{"compound": "clean W(110)", "system": "reaction Hf(NMe2)4 → Hf(NMe2)3* + NMe2* (Hf(NMe2)4 = tetrakis(dimethylamido)hafnium) at a full inhibitor layer of benzotriazole (bound by benzotriazole → C6H5N3*; 2.0 per nm²), supercell area of 1.48 nm²", "method": "r²SCAN+rVV10", "remark": "not checked against measurements", "ΔETS (vs. separated reactants) [eV]": 0.67, "barrier height measured from the adsorbed state [eV]": 1.80, "change in transition-state energy on inhibition, inhibited minus uninhibited, most favourable site on each surface [eV]": 4.26, "reaction energy from the separated reactants to the adsorbed products [eV]": -1.40}
{"compound": "amorphous Si3N4, surface groups: 4.3 NH2/nm² + 4.3 NH/nm²", "system": "reaction N-H* + Ru(EtCp)2 → N-Ru(EtCp)* + EtCpH (Ru(EtCp)2 = bis(ethylcyclopentadienyl)ruthenium) at a full inhibitor layer of HCOOH (bound by HCOOH + NH2* → CHO2* + NH3; 4.3 per nm²), supercell area of 1.16 nm²", "method": "HSE06-D3(BJ)//r²SCAN+rVV10", "remark": "not checked against measurements; its edge-sharing tetrahedra may be unusually reactive; one patch of a glass that a learned potential made; the slab has a lower form", "ΔETS (vs. separated reactants) [eV]": 2.09, "barrier height measured from the adsorbed state [eV]": 3.26, "change in transition-state energy on inhibition, inhibited minus uninhibited, most favourable site on each surface [eV]": 0.41, "reaction energy from the separated reactants to the adsorbed products [eV]": 0.99, "ΔEr for non-interacting reactants going to non-interacting products [eV]": 2.24}
{"compound": "a-SiO2 with an OH site density of 4.1 sites/nm²", "system": "reaction MoF6 → MoF5* + F* at a full inhibitor layer of trimethoxy(propyl)silane (bound by Si(nPr)(OMe)3 + H* → SiC5H13O2* + CH4O; 2.8 per nm²), less one molecule per cell,, supercell area of 1.45 nm²", "method": "optB88-vdW//r²SCAN+rVV10", "remark": "not checked against measurements; an unconfirmed saddle; one patch of a glass that a learned potential made; the slab has a lower form", "ΔETS (vs. separated reactants) [eV]": 0.15, "barrier height measured from the adsorbed state [eV]": 0.84}
{"compound": "clean Ru(0001)", "system": "reaction C6H15O3Si* + H2 → Si(nPr)(OMe)3 + H* at a full inhibitor layer of trimethoxy(propyl)silane (bound by Si(nPr)(OMe)3 → SiC6H15O3* + ½ H2; 1.9 per nm²), supercell area of 1.57 nm²", "method": "optB88-vdW//r²SCAN+rVV10", "remark": "r2SCAN+rVV10 missed its lab check on layers' densities and losses; a barrierless path may exist; a higher saddle may lie on the way; the reference surface relaxed to a lower form", "ΔETS (vs. separated reactants) [eV]": -0.12, "largest barrier from a minimum on the path itself [eV]": 0.62}
{"compound": "a-HfO2 with an OH site density of 6.7 sites/nm²", "system": "reaction Ru(tmm)(CO)3 → Ru(tmm)(CO)2* + CO (Ru(tmm)(CO)3 = tricarbonyl(trimethylenemethane)ruthenium) at a full inhibitor layer of butylphosphonic acid (bound by BuPO3H2 + OH* → PC4H10O3* + H2O; 3.3 per nm²), supercell area of 1.19 nm²", "method": "r²SCAN+rVV10", "remark": "not checked against measurements; a higher saddle may lie on the way; an unconfirmed saddle; one patch of a glass that a learned potential made", "ΔETS (vs. separated reactants) [eV]": 2.71, "barrier height measured from the adsorbed state [eV]": 3.30, "change in transition-state energy on inhibition, inhibited minus uninhibited, most favourable site on each surface [eV]": 2.01}
{"compound": "a-Al2O3 with an OH site density of 7.2 sites/nm²", "system": "reaction Mo(CO)6 → Mo(CO)5* + CO at a full inhibitor layer of benzotriazole (bound by benzotriazole + OH* → C6H4N3* + H2O; 3.6 per nm²), less one molecule per cell,, supercell area of 1.11 nm²", "method": "ωB97M-V//r²SCAN+rVV10", "remark": "not checked against measurements; one patch of a glass that a learned potential made; the slab has a lower form", "ΔETS (vs. separated reactants) [eV]": 0.44, "barrier height measured from the adsorbed state [eV]": 1.32, "reaction energy from the separated reactants to the adsorbed products [eV]": 0.41, "ΔEr for non-interacting reactants going to non-interacting products [eV]": 0.51}